{"formula": "gaseous VCl3(NMe2)", "xc": "ωB97M-V//PBE0-D3(BJ)", "ground-state 2S+1": 2}
{"formula": "gaseous MoH(BH2O)Cl3", "xc": "ωB97M-V//ωB97X-V", "multiplicity of the electronic ground state": 2}
{"formula": "gaseous MoCl(CO)⁺", "case": "cation of: carbonylchloromolybdenum", "xc": "ωB97M-V//ωB97X-D3(BJ)", "2S+1 (ground state)": 5}
{"formula": "gaseous ZrF", "case": "name: zirconium monofluoride", "xc": "ωB97M-V//ωB97X-D3(BJ)", "remark": "a ground state's spin is unsure", "2S+1 (ground state)": 2}
{"formula": "gaseous RuCpH⁻", "case": "anion of: (cyclopentadienyl)hydridoruthenium", "xc": "ωB97M-V//ωB97X-D3(BJ)", "remark": "a ground state's spin is unsure", "2S+1 (ground state)": 2}
{"formula": "gaseous Cr(CO)4⁻", "case": "anion of: tetracarbonylchromium", "xc": "ωB97M-V//ωB97X-D3(BJ)", "2S+1 (ground state)": 2}
{"formula": "gaseous RuCp⁺", "case": "cation of: (cyclopentadienyl)ruthenium", "xc": "ωB97M-V//ωB97X-D3(BJ)", "2S+1 (ground state)": 1}
{"formula": "gaseous AsS2⁺", "case": "rearranged, cation of: arsenic disulfide", "xc": "ωB97M-V//ωB97X-D3(BJ)", "2S+1 (ground state)": 1}
{"formula": "gaseous RhCl2", "case": "name: rhodium dichloride", "xc": "ωB97M-V//ωB97X-D3(BJ)", "2S+1 (ground state)": 4}
{"formula": "gaseous FeF3⁺", "case": "cation of: iron trifluoride", "xc": "ωB97M-V//ωB97X-D3(BJ)", "2S+1 (ground state)": 5}
{"formula": "gaseous NiCl(NH2)⁺", "case": "cation of: amidochloronickel", "xc": "ωB97M-V//ωB97X-D3(BJ)", "remark": "a ground state's spin is unsure; spin-contaminated", "2S+1 (ground state)": 2}
{"formula": "gaseous Rh(O)H⁻", "case": "anion of: hydridooxorhodium", "xc": "ωB97M-V//ωB97X-D3(BJ)", "remark": "a ground state's spin is unsure", "2S+1 (ground state)": 2}
{"formula": "gaseous CoO⁺", "case": "cation of: cobalt monoxide", "xc": "ωB97M-V//ωB97X-D3(BJ)", "2S+1 (ground state)": 5}
{"formula": "gaseous RuClBr2⁻", "case": "anion of: dibromochlororuthenium", "xc": "ωB97M-V//ωB97X-D3(BJ)", "2S+1 (ground state)": 5}
{"formula": "gaseous Ru(O2CH)3⁺", "case": "cation of: tris(formato)ruthenium", "xc": "ωB97M-V//ωB97X-D3(BJ)", "2S+1 (ground state)": 3}
{"formula": "gaseous Ir(OH)3⁻", "case": "anion of: trihydroxoiridium", "xc": "ωB97M-V//ωB97X-D3(BJ)", "2S+1 (ground state)": 2}
{"formula": "gaseous Mo(PF3)5⁺", "case": "cation of: pentakis(trifluorophosphine)molybdenum", "xc": "ωB97M-V//ωB97X-D3(BJ)", "2S+1 (ground state)": 2}
{"formula": "gaseous SbO(OH)2⁺", "case": "rearranged, cation of: dihydroxooxoantimony", "xc": "ωB97M-V//ωB97X-D3(BJ)", "2S+1 (ground state)": 1}
{"formula": "gaseous [Ir(CO)4]2", "xc": "ωB97M-V//PBE0-D3(BJ)", "ground-state 2S+1": 1}
{"formula": "gaseous Nb((CH3)3CN)(CH3NCH2)(N(CH3)2)2", "xc": "ωB97M-V//ωB97X-D3(BJ)", "multiplicity of the electronic ground state": 2}
{"formula": "gaseous Re(OMe)⁻", "case": "anion of: methoxorhenium", "xc": "ωB97M-V//ωB97X-D3(BJ)", "2S+1 (ground state)": 6}
{"formula": "gaseous Ru(cyclo[C(CHCH3)CHCHCHCHCH])(CH2CHCHCH2)", "xc": "ωB97M-V//ωB97X-D3(BJ)", "multiplicity of the electronic ground state": 2}
{"formula": "gaseous WCl5(C2H4)", "xc": "ωB97M-V//PBE0-D3(BJ)", "ground-state 2S+1": 2}
{"formula": "gaseous Re(OMe)⁺", "case": "cation of: methoxorhenium", "xc": "ωB97M-V//ωB97X-D3(BJ)", "2S+1 (ground state)": 6}